Relaxed structures from a DFT study of these cases:
- N on O's site with added H near the interface of amorphous Al2O3 on amorphous InGaZnO4
- N on O's site near the interface of amorphous Al2O3 on amorphous InGaZnO4

They can include metastable forms and reference structures, such as a clean host or a free molecule. Learned potentials proposed many of the starting structures, and made any amorphous part.

A periodic cell (Al52Ga20HIn20NO157Zn20, charge +4, net moment 2 μB), relaxed in r2SCAN:
271
Lattice="11 0 0 0 11 0 0 0 25.6374" pbc="T T T"
Ga 8.405 3.642 0.161
O 0.339 10.179 0.165
O 7.55 9.522 0.274
In 2.585 3.896 0.458
Zn 3.596 0.492 0.633
Zn 6.886 0.293 0.74
O 5.747 7.17 0.694
Ga 5.804 5.268 0.964
In 3.596 7.516 1.017
In 9.446 9.266 1.017
O 9.076 5.185 1.137
O 1.41 7.831 1.143
O 5.839 3.185 1.158
In 10.994 6.185 1.19
Zn 0.002 2.733 1.45
O 3.912 5.297 1.38
O 9.116 2.498 1.494
O 3.311 9.853 1.613
O 3.337 2.154 1.793
Zn 1.413 9.832 1.795
O 0.972 4.3 2.158
O 5.738 0.326 2.396
O 0.784 1.111 2.375
O 9.553 7.605 2.423
Ga 5.314 2.127 2.524
O 8.867 10.659 2.567
O 6.4 5.481 2.804
Zn 8.475 5.819 2.9
O 4.245 7.641 3.024
Ga 10.393 0.338 3.315
Ga 2.314 1.75 3.287
Zn 8.722 2.902 3.28
Zn 4.521 4.776 3.258
In 4.303 9.822 3.431
O 0.853 6.651 3.542
O 0.4 9.708 3.521
O 7.049 2.155 3.75
Ga 1.196 4.841 3.914
Ga 10.592 7.987 3.88
O 4.507 2.918 4.048
Zn 2.646 7.225 4.05
In 6.146 7.287 4.01
In 7.325 10.995 4.126
O 3.022 0.372 4.343
O 9.389 4.359 4.339
O 6.103 9.324 4.29
O 3.071 5.312 4.403
O 1.561 2.913 4.494
O 9.872 1.441 4.674
O 8.03 6.853 4.803
O 2.985 8.802 5.073
Zn 1.567 10.081 5.116
Ga 5.994 2.675 5.211
Zn 10.696 3.163 5.452
H 4.55 6.135 5.633
O 6.167 4.391 5.731
O 10.588 8.11 5.668
O 5.998 0.924 5.808
In 2.807 3.871 5.94
O 0.842 4.848 5.868
O 5.133 6.864 5.898
O 8.371 10.256 5.856
Zn 3.988 0.65 6.047
In 8.259 5.079 5.957
In 9.85 0.522 6.71
Zn 0.321 6.53 6.699
In 8.739 8.231 6.655
O 0.743 10.664 6.712
In 3.818 8.184 6.913
O 3.646 2.344 6.974
O 10.147 2.591 7.229
O 9.441 6.234 7.337
O 4.382 10.22 7.264
N 3.676 5.242 7.445
O 1.729 7.687 7.502
Zn 5.786 5.137 7.566
In 6.627 10.661 7.552
O 6.993 8.561 7.692
O 7.587 4.335 7.849
Ga 0.804 9.288 7.935
O 8.513 0.452 8.339
O 2.945 5.378 8.422
O 10.092 8.86 8.483
O 6.085 1.677 8.583
Ga 4.35 2.24 8.669
In 8.028 2.498 8.701
In 0.16 2.937 9.047
O 4.21 8.176 8.987
Zn 8.693 5.464 9.056
Ga 3.993 10.055 9.172
O 5.804 5.939 9.298
O 1.988 9.587 9.344
O 3.526 0.837 9.504
O 0.083 0.907 9.481
Zn 2.194 7.513 9.553
In 6.33 8.01 9.621
O 5.872 10.166 9.695
O 9.388 3.755 9.796
O 1.684 3.754 10.025
O 4.39 3.432 10.101
Ga 9.963 7.869 10.076
Zn 1.746 0.269 10.235
O 8.279 7.011 10.194
O 0.415 6.787 10.3
In 9.462 0.135 10.477
Ga 4.599 5.25 10.52
Zn 6.127 0.92 10.554
O 7.959 1.575 10.711
O 3.14 6.446 10.857
Ga 2.909 2.868 11.189
O 9.773 9.281 11.289
In 1.235 5.297 11.633
O 2.14 1.336 11.752
In 9.087 2.942 11.873
O 3.355 9.387 11.853
Zn 7.488 6.331 12.009
Ga 4.199 7.54 12.031
O 5.864 8.468 12.011
O 5.409 5.917 12.074
O 5.207 1.212 12.206
O 10.918 3.719 12.305
O 2.99 4.209 12.391
O 10.084 0.989 12.498
O 8.064 4.614 12.483
Zn 4.905 10.335 12.545
Ga 0.866 1.209 13.031
Ga 9.79 8.874 13.103
O 8.271 7.757 13.234
Ga 2.245 9.106 13.336
O 0.531 8.212 13.379
Zn 4.346 4.877 13.53
O 3.227 7.366 13.549
Ga 5.961 2.003 13.657
O 0.792 5.542 13.711
O 7.837 2.189 13.753
Ga 6.662 8.449 13.8
O 1.423 10.706 13.921
O 5.865 3.79 14.04
Al 0.033 4.009 14.113
Al 7.701 4.106 14.132
O 6.235 10.216 14.088
O 0.792 2.418 14.362
O 9.492 9.964 14.548
Al 0.674 6.966 14.652
In 9.307 1.072 14.836
O 9.397 3.865 14.878
O 7.411 5.614 15.09
O 3.108 9.275 15.101
O 5.718 7.645 15.266
O 5.322 1.468 15.351
O 4.109 5.718 15.359
Al 3.633 7.547 15.354
O 10.188 7.237 15.542
Al 1.908 10.439 15.66
Al 6.172 10.958 15.697
O 3.029 3.413 15.766
O 1.961 6.824 15.806
Al 5.794 5.758 15.909
Al 9.816 8.979 16.01
Al 1.363 2.522 16.088
O 0.633 4.261 16.081
Al 2.42 5.067 16.071
Al 8.643 6.498 16.052
O 7.826 0.324 16.238
O 2.201 1.007 16.296
Al 4.583 2.801 16.358
O 8.193 8.26 16.363
O 0.426 9.668 16.389
O 10.484 1.889 16.528
Al 9.787 3.608 16.711
O 5.719 4.141 16.806
O 5.526 9.784 16.826
Al 6.524 8.261 16.961
O 8.926 5.186 17.23
O 8.056 2.844 17.25
O 3.954 7.692 17.289
O 6.638 6.431 17.426
Al 7.269 4.362 17.65
O 2.689 10.176 17.695
Al 7.904 1.186 17.785
O 2.493 5.221 17.839
Al 4.162 9.34 17.84
O 4.264 1.944 17.858
Al 2.617 1.066 18.118
O 1.513 2.587 18.068
Al 0.945 9.59 18.1
Al 2.713 6.892 18.304
O 6.481 0.573 18.647
O 10.304 3.535 18.561
O 1.37 7.97 18.614
O 10.187 9.103 18.627
Al 10.872 1.806 18.662
Al 1.158 4.32 18.658
O 6.78 8.551 18.735
O 9.306 0.848 18.803
O 0.85 0.217 18.87
O 0.127 5.747 19.023
Al 7.229 6.84 19.172
Al 9.453 5.058 19.319
Al 10.699 7.458 19.347
Al 5.082 1.549 19.39
O 7.482 4.749 19.37
O 8.953 6.846 19.418
O 4.553 9.381 19.625
Al 9.477 10.326 19.675
O 3.361 0.901 19.849
Al 6.396 10.016 19.775
O 3.493 6.76 19.895
O 1.968 4.237 20.303
O 5.903 2.868 20.375
O 5.973 6.438 20.367
O 0.479 1.924 20.532
O 7.997 10.183 20.541
Al 0.97 0.229 20.738
Al 4.836 7.792 20.701
Al 6.134 4.679 20.754
O 5.582 0.395 20.877
Al 3.795 10.507 20.923
Al 2.988 5.505 21.013
O 2.086 9.857 20.982
O 9.732 4.726 21.093
O 0.111 7.516 21.074
O 10.46 10.416 21.11
Al 1.394 3.043 21.458
O 6.16 8.807 21.478
O 4.405 4.63 21.649
Al 6.477 1.754 21.68
Al 1.699 8.169 21.8
Al 0.123 5.79 21.87
O 3.632 8.218 22.004
O 1.894 6.309 22.123
Al 7.599 9.525 22.116
O 8.166 2.205 22.169
Al 8.751 3.938 22.334
O 7.175 4.803 22.283
O 2.792 2.404 22.399
O 0.63 4.04 22.631
O 0.951 0.481 22.849
Al 10.535 10.089 22.827
O 3.948 10.878 22.75
Al 4.158 3.407 22.896
O 9.06 8.944 22.934
O 7.07 0.007 23.106
O 5.607 2.393 23.104
Al 2.61 0.86 23.256
O 0.782 8.848 23.3
O 10.191 5.993 23.373
Al 4.184 7.871 23.616
Al 8.337 1.252 23.693
Al 6.637 5.732 23.694
O 5.076 6.409 23.7
Al 9.373 7.428 23.843
Al 5.393 10.757 23.762
O 9.804 0.358 24.02
O 9.27 3.675 24.082
Al 0.01 4.188 24.234
O 7.661 7.106 24.247
O 5.396 9.069 24.275
Al 0.476 0.805 24.743
O 4.068 3.479 24.674
O 2.86 8.062 24.757
O 2.289 0.771 24.944
Al 5.727 2.636 25.002
Al 1.077 8.475 25.033
O 7.496 1.92 25.117
O 6.741 4.556 25.071
O 5.228 0.787 25.215
O 0.438 2.575 25.18
Al 6.616 8.195 25.223
O 1.06 5.147 25.3
O 10.294 7.817 25.318

A periodic cell (Al52Ga20HIn20NO157Zn20, charge +5, net moment 1 μB), relaxed in r2SCAN:
271
Lattice="11 0 0 0 11 0 0 0 25.6374" pbc="T T T"
Ga 8.37 3.669 0.133
O 0.369 10.181 0.172
O 7.557 9.557 0.293
In 2.499 3.879 0.391
Zn 3.573 0.384 0.567
O 5.75 7.179 0.693
Zn 6.961 0.359 0.781
Ga 5.761 5.271 0.92
In 3.611 7.519 1.037
In 9.465 9.302 1.002
O 5.818 3.183 1.11
O 9.061 5.203 1.141
In 0.012 6.174 1.229
O 1.425 7.82 1.151
O 3.865 5.29 1.28
Zn 10.94 2.714 1.444
O 9.03 2.536 1.511
O 3.382 9.832 1.671
O 3.28 2.056 1.78
Zn 1.457 9.774 1.792
O 0.981 4.239 2.134
O 0.731 1.083 2.35
Ga 5.101 2.104 2.351
O 9.535 7.651 2.409
O 5.946 0.479 2.522
O 8.888 10.663 2.623
Zn 8.31 6.006 2.725
O 6.318 5.455 2.788
Zn 4.392 4.818 3.139
O 4.239 7.57 3.074
Ga 2.242 1.658 3.276
Zn 8.755 3.084 3.258
Ga 10.443 0.238 3.367
O 0.812 6.588 3.549
O 0.468 9.621 3.519
In 4.341 9.751 3.516
O 4.715 2.969 3.917
Ga 10.592 7.948 3.874
Ga 1.004 4.743 3.961
Zn 2.633 7.136 4.108
In 6.084 7.165 4.205
In 7.369 10.996 4.2
O 3.012 0.314 4.335
O 9.962 4.221 4.306
O 2.988 5.236 4.34
O 6.182 9.236 4.264
O 7.616 2.269 4.492
O 1.667 2.873 4.509
O 8.056 6.51 4.689
O 10.25 1.154 4.887
O 3.034 8.729 5.123
Zn 1.583 10.001 5.138
Ga 5.988 2.562 5.221
Zn 10.949 2.861 5.527
H 5.287 4.809 5.62
O 5.813 0.8 5.724
O 10.583 8.053 5.672
In 2.957 3.872 5.909
In 8.905 5.022 5.921
O 0.958 4.81 6.001
O 8.347 10.239 5.966
Zn 3.838 0.611 6.125
O 5.198 6.647 6.084
O 5.263 4.02 6.199
Zn 0.493 6.549 6.72
In 8.857 8.276 6.835
O 0.841 10.605 6.768
In 9.928 0.449 6.855
In 3.971 8.12 6.933
O 3.305 2.237 7.102
O 10.078 2.636 7.254
O 4.386 10.184 7.312
O 9.613 6.284 7.442
O 7.641 4.408 7.465
Zn 6.032 5.581 7.492
In 6.628 10.645 7.523
O 1.858 7.679 7.565
O 7.044 8.512 7.761
N 3.303 5.125 7.924
Ga 0.932 9.263 7.988
O 8.496 0.461 8.37
O 6.088 1.749 8.437
O 2.323 5.351 8.48
O 10.195 8.894 8.534
Ga 4.338 2.236 8.624
In 8.015 2.571 8.564
Zn 8.612 5.524 9.026
In 0.119 3.017 9.05
O 4.31 8.16 9.051
Ga 4.053 10.047 9.221
O 0.077 0.957 9.386
O 6.033 5.922 9.351
O 2.067 9.623 9.408
O 3.635 0.84 9.582
O 9.299 3.831 9.723
Zn 2.295 7.627 9.711
In 6.418 8.078 9.744
O 5.944 10.222 9.685
O 4.37 3.482 10.036
O 1.674 3.794 10.034
Zn 1.761 0.379 10.139
Ga 10.048 7.906 10.146
O 8.371 7.056 10.231
In 9.453 0.194 10.447
O 0.531 6.881 10.397
Zn 6.135 0.983 10.528
Ga 4.771 5.248 10.525
O 7.942 1.666 10.632
O 3.263 6.391 10.822
Ga 2.946 2.9 11.195
O 9.805 9.35 11.297
O 2.115 1.386 11.703
In 1.274 5.327 11.685
In 9.07 2.968 11.845
O 3.413 9.354 11.845
Ga 4.264 7.512 12.047
O 5.924 8.465 11.99
O 5.481 5.909 12.11
Zn 7.585 6.372 12.063
O 5.207 1.245 12.189
O 10.904 3.758 12.278
O 10.091 1.023 12.402
O 2.986 4.199 12.435
O 8.078 4.632 12.493
Zn 4.911 10.364 12.548
Ga 0.856 1.214 12.995
Ga 9.825 8.953 13.115
O 8.315 7.817 13.248
Ga 2.265 9.097 13.313
O 0.54 8.231 13.391
Zn 4.355 4.881 13.548
O 3.237 7.343 13.527
Ga 5.971 2.012 13.653
O 7.846 2.192 13.725
O 0.763 5.561 13.728
Ga 6.697 8.48 13.819
O 1.454 10.72 13.87
O 5.878 3.796 14.044
Al 0.014 4.016 14.105
Al 7.704 4.117 14.136
O 6.233 10.239 14.076
O 0.739 2.402 14.348
O 9.515 10.028 14.563
Al 0.657 6.988 14.674
In 9.304 1.128 14.873
O 9.388 3.845 14.884
O 7.425 5.641 15.075
O 3.115 9.278 15.067
O 5.721 7.663 15.249
O 5.318 1.483 15.339
Al 3.639 7.554 15.346
O 4.119 5.73 15.362
O 10.183 7.268 15.576
Al 1.921 10.455 15.624
O 3.027 3.427 15.742
Al 6.168 10.977 15.696
O 1.968 6.835 15.796
Al 5.807 5.776 15.901
Al 9.816 9.017 16.031
Al 1.36 2.531 16.074
O 0.629 4.267 16.063
Al 2.419 5.079 16.064
Al 8.629 6.532 16.074
O 7.818 0.347 16.239
O 2.207 1.02 16.269
Al 4.584 2.821 16.346
O 8.177 8.306 16.337
O 0.448 9.686 16.361
O 10.493 1.904 16.55
Al 9.795 3.627 16.72
O 5.729 4.159 16.796
O 5.52 9.801 16.817
Al 6.518 8.285 16.958
O 8.927 5.197 17.225
O 8.063 2.852 17.254
O 3.96 7.705 17.282
O 6.66 6.456 17.406
Al 7.273 4.366 17.65
O 2.7 10.194 17.674
Al 7.899 1.197 17.794
O 4.268 1.963 17.844
O 2.493 5.233 17.83
Al 4.165 9.352 17.843
Al 2.624 1.08 18.098
O 1.52 2.599 18.054
Al 0.958 9.606 18.071
Al 2.716 6.904 18.298
O 6.476 0.582 18.647
Al 10.873 1.816 18.644
O 10.311 3.551 18.561
O 1.375 7.989 18.599
O 10.183 9.118 18.581
Al 1.161 4.33 18.655
O 6.778 8.566 18.729
O 9.306 0.855 18.799
O 0.854 0.226 18.85
O 0.132 5.763 19.015
Al 7.229 6.855 19.168
Al 9.455 5.077 19.31
Al 10.704 7.475 19.327
Al 5.079 1.563 19.379
O 7.481 4.767 19.365
O 8.956 6.866 19.401
O 4.553 9.39 19.625
Al 9.479 10.328 19.661
O 3.366 0.91 19.833
Al 6.397 10.025 19.776
O 3.487 6.774 19.893
O 1.963 4.248 20.299
O 5.902 2.88 20.368
O 5.968 6.451 20.357
O 0.477 1.927 20.519
O 8.002 10.188 20.535
Al 0.972 0.234 20.71
Al 6.127 4.693 20.746
Al 4.832 7.803 20.703
O 5.581 0.404 20.875
Al 3.805 10.526 20.92
Al 2.983 5.516 21.01
O 2.096 9.879 20.988
O 9.726 4.745 21.084
O 0.115 7.535 21.056
O 10.469 10.412 21.094
Al 1.381 3.052 21.447
O 6.162 8.815 21.476
O 4.4 4.638 21.642
Al 6.476 1.763 21.669
Al 0.119 5.809 21.847
Al 1.704 8.18 21.794
O 3.631 8.225 22.009
O 1.888 6.32 22.118
Al 7.605 9.529 22.11
O 8.164 2.215 22.163
Al 8.741 3.949 22.318
O 7.168 4.818 22.274
O 2.782 2.402 22.375
O 0.622 4.051 22.623
Al 10.545 10.097 22.818
O 3.957 10.887 22.758
O 0.936 0.488 22.857
Al 4.145 3.406 22.878
O 9.068 8.956 22.932
O 7.076 0.012 23.102
O 5.596 2.387 23.097
Al 2.602 0.862 23.233
O 0.786 8.848 23.297
O 10.191 6.005 23.361
Al 4.187 7.886 23.623
Al 8.337 1.253 23.68
Al 6.636 5.76 23.68
O 5.069 6.417 23.701
Al 9.38 7.443 23.846
Al 5.406 10.765 23.768
O 9.803 0.363 24.035
O 9.255 3.701 24.074
Al 10.975 4.261 24.206
O 7.664 7.127 24.253
O 5.405 9.079 24.282
Al 0.476 0.823 24.735
O 4.037 3.457 24.658
O 2.874 8.096 24.776
O 2.288 0.802 24.927
Al 5.709 2.625 24.973
Al 1.081 8.461 25.027
O 7.493 1.934 25.097
O 6.735 4.578 25.056
O 5.24 0.774 25.248
O 0.44 2.607 25.185
Al 6.626 8.222 25.239
O 1.024 5.198 25.283
O 10.301 7.822 25.324

A periodic cell (Al52Ga20HIn20NO157Zn20, charge +6), relaxed in r2SCAN:
271
Lattice="11 0 0 0 11 0 0 0 25.6374" pbc="T T T"
Ga 8.381 3.663 0.061
O 0.379 10.18 0.182
O 7.537 9.548 0.343
In 2.526 3.865 0.425
Zn 3.597 0.403 0.615
O 5.737 7.153 0.714
Zn 6.948 0.375 0.809
O 9.111 5.221 0.901
Ga 5.782 5.248 0.958
In 9.45 9.283 1.032
In 0.02 6.179 1.106
In 3.613 7.511 1.065
O 5.818 3.217 1.166
O 1.427 7.811 1.161
Zn 10.857 2.742 1.418
O 3.879 5.269 1.399
O 8.957 2.554 1.514
O 3.385 9.827 1.707
Zn 1.454 9.769 1.794
O 3.281 2.107 1.856
O 0.856 4.287 2.13
O 0.668 1.121 2.329
O 9.523 7.572 2.433
Ga 5.089 2.197 2.459
O 5.939 0.57 2.553
Zn 8.447 5.827 2.63
O 8.867 10.658 2.648
O 6.469 5.508 2.827
O 4.239 7.488 3.136
Ga 2.148 1.674 3.268
Zn 8.563 2.99 3.258
Zn 4.437 5.033 3.265
Ga 10.414 0.26 3.381
O 0.439 9.629 3.494
O 0.854 6.581 3.614
In 4.273 9.736 3.576
O 9.527 4.578 3.911
Ga 0.518 4.752 3.91
Ga 10.592 7.939 3.875
O 4.801 3.102 4.059
Zn 2.599 7.124 4.165
In 6.216 7.204 4.201
O 6.142 9.247 4.226
In 7.307 10.997 4.208
O 2.917 0.347 4.342
O 1.652 3.033 4.442
O 7.635 2.203 4.65
O 3.361 5.443 4.835
O 10.336 1.216 4.898
O 8.015 6.769 5.137
O 3.022 8.757 5.162
Zn 1.494 9.961 5.159
Ga 6.043 2.533 5.449
O 5.708 0.725 5.711
In 3.281 3.596 5.679
H 4.41 6.091 5.677
O 10.576 8.127 5.666
Zn 0.198 2.752 5.75
O 0.329 4.835 5.831
In 9.024 5.043 5.94
O 8.301 10.236 5.939
O 5.134 6.647 6.146
Zn 3.731 0.526 6.159
O 5.188 3.617 6.676
Zn 0.406 6.624 6.741
In 8.703 8.195 6.712
In 9.865 0.399 6.835
O 0.811 10.624 6.788
In 3.889 8.167 7.036
O 3.014 2.12 7.113
O 10.094 2.561 7.289
O 7.709 4.338 7.423
O 4.302 10.199 7.416
Zn 5.95 5.242 7.484
O 9.599 6.336 7.531
In 6.573 10.617 7.538
O 1.798 7.686 7.577
O 6.914 8.523 7.723
N 3.203 5.089 7.902
Ga 0.849 9.276 8.01
O 8.469 0.422 8.382
O 6.078 1.619 8.42
Ga 4.343 2.28 8.431
O 2.269 5.33 8.466
O 10.107 8.918 8.5
In 7.994 2.516 8.555
Zn 8.623 5.481 9.015
In 0.078 3.004 9.103
O 4.196 8.169 9.135
O 5.751 5.871 9.272
Ga 3.995 10.062 9.346
O 1.997 9.675 9.417
O 0.019 0.97 9.451
O 3.685 0.927 9.649
O 9.232 3.783 9.736
In 6.319 7.982 9.678
O 1.665 3.973 9.801
Zn 2.166 7.695 9.813
O 5.883 10.161 9.768
O 4.475 3.392 9.917
Zn 1.74 0.463 10.099
Ga 9.96 7.874 10.07
O 8.261 7.018 10.184
Zn 6.114 0.963 10.439
O 0.445 6.861 10.375
In 9.402 0.156 10.462
Ga 4.614 5.124 10.62
O 7.898 1.626 10.669
O 3.15 6.387 10.846
O 9.746 9.305 11.263
Ga 3.598 2.43 11.371
O 2.053 1.516 11.634
In 1.374 5.191 11.583
In 9.05 2.96 11.843
O 3.404 9.408 11.783
Zn 7.539 6.366 12.033
Ga 4.256 7.523 12.011
O 5.894 8.5 12.014
O 5.081 1.373 12.149
O 3.366 4.107 12.134
O 5.472 5.965 12.057
O 10.899 3.776 12.219
O 10.076 1.038 12.451
O 8.057 4.629 12.464
Zn 4.962 10.336 12.495
Ga 0.868 1.245 12.973
Ga 9.824 8.892 13.066
O 8.293 7.793 13.225
O 0.57 8.224 13.317
Ga 2.277 9.135 13.285
O 3.256 7.398 13.509
Zn 4.365 4.917 13.559
Ga 5.969 2.043 13.673
O 7.829 2.195 13.718
O 0.98 5.49 13.663
Ga 6.693 8.498 13.799
O 1.465 10.747 13.851
O 5.887 3.821 14.029
O 6.237 10.296 14.028
Al 0.053 4.03 14.053
Al 7.713 4.139 14.118
O 0.854 2.47 14.29
O 9.521 9.986 14.506
Al 0.727 6.954 14.56
In 9.301 1.081 14.819
O 9.417 3.897 14.819
O 3.136 9.314 15.042
O 7.423 5.647 15.066
O 5.754 7.699 15.248
O 5.299 1.497 15.328
O 4.137 5.763 15.335
Al 3.648 7.589 15.337
O 10.219 7.228 15.433
Al 1.931 10.468 15.616
O 3.044 3.458 15.726
Al 6.16 10.992 15.679
O 1.976 6.859 15.758
Al 5.818 5.807 15.911
Al 9.866 8.973 15.943
Al 1.372 2.548 16.041
O 0.634 4.288 16.043
Al 2.413 5.104 16.042
Al 8.684 6.51 16.006
O 7.815 0.349 16.209
O 2.215 1.036 16.254
O 8.252 8.271 16.34
O 0.456 9.677 16.346
Al 4.586 2.848 16.351
O 10.497 1.915 16.451
Al 9.811 3.632 16.673
O 5.737 4.178 16.789
O 5.547 9.806 16.806
Al 6.582 8.303 16.952
O 8.076 2.861 17.21
O 8.946 5.206 17.194
O 3.958 7.718 17.263
O 6.655 6.475 17.414
Al 7.293 4.377 17.63
O 2.711 10.198 17.655
Al 7.917 1.205 17.766
O 4.272 1.972 17.836
O 2.495 5.252 17.809
Al 4.184 9.36 17.832
O 1.519 2.606 18.033
Al 2.628 1.083 18.084
Al 0.961 9.606 18.065
Al 2.734 6.915 18.295
O 10.318 3.553 18.533
O 6.495 0.602 18.64
Al 1.179 4.336 18.642
O 1.385 7.988 18.595
O 10.214 9.128 18.624
Al 10.892 1.829 18.661
O 6.821 8.591 18.722
O 0.875 0.236 18.837
O 9.328 0.864 18.774
O 0.148 5.761 19.039
Al 7.245 6.869 19.158
Al 9.464 5.073 19.307
Al 10.714 7.482 19.328
Al 5.086 1.573 19.37
O 7.499 4.762 19.35
O 8.973 6.861 19.399
O 4.572 9.397 19.618
Al 9.491 10.347 19.67
O 3.37 0.916 19.826
Al 6.416 10.041 19.771
O 3.507 6.78 19.886
O 1.997 4.241 20.28
O 5.987 6.46 20.349
O 5.894 2.892 20.367
O 0.5 1.931 20.519
O 8.014 10.214 20.548
Al 1 0.235 20.691
Al 6.136 4.702 20.737
Al 4.847 7.811 20.704
O 5.583 0.412 20.87
Al 3.825 10.54 20.922
Al 3 5.519 20.997
O 2.115 9.884 20.992
O 9.732 4.742 21.083
O 0.124 7.537 21.064
O 10.49 10.437 21.102
Al 1.415 3.056 21.44
O 6.174 8.823 21.477
Al 6.459 1.775 21.67
O 4.41 4.652 21.655
Al 1.723 8.193 21.799
Al 0.125 5.799 21.854
O 3.643 8.223 22.017
O 8.152 2.198 22.14
O 1.892 6.329 22.094
Al 7.614 9.536 22.116
Al 8.734 3.925 22.287
O 7.173 4.818 22.271
O 2.798 2.409 22.396
O 0.651 4.062 22.605
Al 10.556 10.109 22.824
O 3.97 10.893 22.774
O 0.955 0.489 22.899
Al 4.154 3.424 22.896
O 9.081 8.952 22.931
O 7.079 0.004 23.124
O 5.595 2.394 23.11
Al 2.621 0.872 23.266
O 0.801 8.854 23.298
O 10.219 6.006 23.384
Al 4.194 7.893 23.635
Al 8.34 1.255 23.672
Al 6.635 5.756 23.68
O 5.072 6.423 23.718
Al 5.414 10.769 23.793
Al 9.379 7.439 23.85
O 9.804 0.364 24.044
O 9.278 3.657 24.015
Al 10.995 4.241 24.189
O 7.663 7.124 24.267
O 5.406 9.082 24.311
Al 0.483 0.825 24.745
O 4.054 3.476 24.686
O 2.884 8.104 24.799
O 2.308 0.83 24.971
Al 5.72 2.645 24.993
O 6.714 4.556 25.048
Al 1.095 8.493 25.027
O 7.491 1.943 25.088
O 0.425 2.606 25.194
O 1.1 5.165 25.245
O 5.246 0.788 25.276
O 10.308 7.842 25.326
Al 6.62 8.21 25.262
